With TPSS, we obtain for chlorine-site fluorine in a sheet of ZrSe2Cl2 (25% F) (remark: doubtful) an ionization potential (IP) of 5.83 eV. Calculations on a (110)-oriented CsBr2 surface (I4/mmm, No. 139) (13.8 Å film) with WC yield an ionization potential (IP) of 5.41 eV. Calculations on a sheet of TlCl2Br (Cm) (1 layer) with r²SCAN+D3(BJ) (remark: doubtful) yield an ionization potential (IP) of 7.82 eV. Calculations on the (11-20) surface of HgAsP (R3m) (10.2 Å film) with HISS yield an ionization potential (IP) of 4.84 eV. With HSE06 hybrid DFT, we obtain for a (001)-oriented SrZrO3 surface (C2/c, No. 15) (8.3 Å film) an ionization potential (IP) of 6.82 eV. With MS1, we obtain for a (110)-oriented NaGaO2 surface (I-42d, No. 122) (7.3 Å film) an ionization potential (IP) of 5.78 eV. Calculations on a (11-20)-oriented ordered Sc2CS0.5Se0.5 surface (P-6m2, No. 187) (5.2 Å film) with DFT-LDA yield an ionization potential (IP) of 4.35 eV. Calculations on a (100)-oriented ordered In0.6Ga0.4P surface (I-4m2, No. 119) (4.0 Å film) with v2-sregTM yield an ionization potential (IP) of 5.44 eV. Calculations on a (11-20)-oriented ordered Na0.5Li0.5BeAs surface (P-3m1, No. 164) (9.5 Å film) with r2SCAN meta-GGA yield an ionization potential (IP) of 4.61 eV. Calculations on a two-dimensional crystal of Mg2MnI6 (P-31m, No. 162) (1 layer) with HISS yield an ionization potential (IP) of 7.18 eV. With r2SCAN meta-GGA, we obtain for a (001)-oriented IrPTe surface (P2_1/c, No. 14) (9.1 Å film) an ionization potential (IP) of 4.70 eV. With HSE06 hybrid DFT, we obtain for the (100) surface of In3Ga2Sb5 (I-4m2) (6.7 Å film) an ionization potential (IP) of 4.85 eV.